Calculated properties

DFT-r2SCAN predicts that HfTaAlC (P-6m2) has a nearest-neighbour bond length d(Ta–C) of 2.20 Å, a nearest-neighbour bond length d(Hf–C) of 2.24 Å, a nearest-neighbour bond length d(Ta–Al) of 2.86 Å and a nearest-neighbour bond length d(Hf–Al) of 2.97 Å.